Task: estimate the PBE+U result for NaMnPbO4 (Cmcm).
Answer: lattice constant a 6.163 Å, lattice constant b 9.649 Å and lattice constant c 7.415 Å

Task: estimate the rev-vdW-DF2 result for Ge2BiSb3Te8 (R3m, no. 160).
Answer: formation energy -0.13 eV/atom